Calculated properties

r²SCAN ΔSCF on r²SCAN+rVV10 geometries predicts that a surface Mo atom (bonded to 10 Mo, and to N of the adsorbate; 0.1 Å above the adsorbate-free surface's top heavy atom; one of 5 alike) beside reacted W(NtBu)2(NMe2)2 (split into C10H24N3W (on Mo) and C2H6N (on Mo)) on bare Mo(110) slab (surface coverage 0.65 nm⁻²) (remark: its lab check passed, but had no case like this; other products may be lower) has a Mo 3d5/2 BE (vs. EF, one-point calibration to experiment) of 227.86 eV, a ΔBE(Mo 3d5/2) vs. the substrate peak of -0.04 eV, an initial-state contribution to the substrate-referenced molybdenum 3d5/2 binding-energy shift of 0.09 eV and a Mo 3d5/2 final-state shift vs. the substrate line of -0.13 eV. DFT-r2SCAN gives a Ti_{Cd} center in zinc blende cadmium telluride (N↑ − N↓ equivalent to 1 μB at q = +1 and 2 μB at q = 0) a configuration-coordinate difference ΔQ between the q = +1 and q = 0 equilibrium geometries of 2.76 amu^½ Å and a ΔR_max between charge states +1 and 0 of 0.08 Å. DFT-r2SCAN gives a Ga atom (bonded to 4 O; 3.05 Å from the defect) at an O vacancy holding one H (charge -1; as H on metal; the missing O was bonded to 3 Ga; nearest metals Ga at 1.9 Å, Ga at 2.0 Å, Ga at 2.2 Å, Ga at 3.0 Å and Ga at 3.2 Å) in non-crystalline Ga2O3 (remark: such values missed their lab check; a learned potential made the glass; metals trap two of the electrons) a C_Q(⁷¹Ga) of -19.7 MHz and an electric field gradient asymmetry parameter of 0.70. HSE06 on r²SCAN geometries gives a Ga atom (bonded to 4 O at 1.80 to 1.84 Å) in amorphous Ga-Zn-O with Ga:Zn = 1:1 (quenched structure 8, no defects) (remark: such values missed their lab check; a learned potential made the glass) a C_Q(⁷¹Ga) of -8.1 MHz.